DFT results

* orthorhombic Ga(NH3)H3 (space group Pmn21): r2SCAN energy of formation -0.2 eV per atom
* Hg3OCl2 (space group Imma): r2SCAN+rVV10 energy of formation -0.6 eV per atom
* rhombohedral H3BOF4 (space group R3): PBE energy of formation -2.0 eV per atom
* orthorhombic potassium nickel fluoride K3Ni2F8 (space group Cmmm): r2SCAN+U energy of formation -2.6 eV per atom
* hexagonal tantalum boride Ta4B7 (space group P-6m2): PBE energy of formation -0.7 eV per atom
* AlCrO2(OH)2 (space group Pm): r2SCAN+U energy of formation -2.2 eV per atom
* rhombohedral thallium terbium telluride TlTbTe2 (space group R-3m): r2SCAN+rVV10 energy of formation -1.2 eV per atom
* orthorhombic titanium germanide Ti9Ge (space group Amm2): r2SCAN energy of formation -0.1 eV per atom
* monoclinic silver nickel fluoride AgNiF4 (space group P21/c): HSE06 energy of formation -1.8 eV per atom
* hexagonal Li-Ba-Bi compound LiBaBi (space group P-6m2): r2SCAN energy of formation -1.0 eV per atom
* MgMnH3 (space group Pm-3m): r2SCAN energy of formation -0.1 eV per atom
* Li5Fe2Si2O9 (space group C2/m): r2SCAN+U energy of formation -2.3 eV per atom
* triclinic Ge2HS4Cl (space group P1): r2SCAN+D4 energy of formation -0.5 eV per atom
* trigonal Sc3C2Cl (space group P-3m1): r2SCAN energy of formation -1.2 eV per atom
* monoclinic CdSeO3 (space group P21/c): r2SCAN energy of formation -1.1 eV per atom [experiment: CdSeO3 (phase not stated): formation enthalpy -585.1 kJ/mol (single crystal, 298.15 K, mean for alpha and beta polymorphs, solution calorimetry)]
* hexagonal Sm-Zr-Bi compound Sm3ZrBi5 (space group P63/mcm): r2SCAN energy of formation -0.9 eV per atom
* Fe2O3 (space group C2): r2SCAN+U energy of formation -1.7 eV per atom [experiment: Fe2O3 (α, R-3c): formation enthalpy -821.3 kJ/mol (298 K)]
* LaPt2Si2 (space group P4/nmm), no spin: r2SCAN energy of formation -1.2 eV per atom
* orthorhombic tungsten molybdenum oxide WMoO4 (space group Cmmm): r2SCAN+U energy of formation -2.1 eV per atom
* monoclinic Te6BrCl2 (space group Cm): r2SCAN+rVV10 energy of formation -0.3 eV per atom
* tetragonal radium copper tungsten oxide Ra2CuWO6 (space group I4/mmm): r2SCAN energy of formation -2.4 eV per atom
* Ti2Ir6B (space group Fm-3m): r2SCAN energy of formation -0.8 eV per atom
* quartz-type BAsO4: HSE06 energy of formation -1.7 eV per atom
* ThHfPt2 (space group Pnma), no spin: r2SCAN energy of formation -1.2 eV per atom
* tetragonal titanium vanadium arsenide TiV5As2 (space group P-4m2): PBEsol energy of formation -0.5 eV per atom
* C14 Laves phase CaCd2: r2SCAN energy of formation -0.4 eV per atom
* orthorhombic BiTh2ON (space group Cccm): r2SCANh energy of formation -2.4 eV per atom
* rhombohedral uranium oxide UO (space group R-3m): r2SCAN energy of formation -2.6 eV per atom
* tetragonal sodium lanthanum iron nitride NaLaFeN2 (space group I4mm): r2SCAN energy of formation -0.5 eV per atom
* orthorhombic sodium thallium oxide Na5TlO4 (space group Pnc2): r2SCAN energy of formation -1.3 eV per atom
* tetragonal iron zirconium nitride Fe4ZrN5 (space group I-4m2): r2SCAN energy of formation -0.4 eV per atom
* monoclinic potassium copper manganese fluoride K3Cu2Mn2F12 (space group C2/m): r2SCAN energy of formation -2.7 eV per atom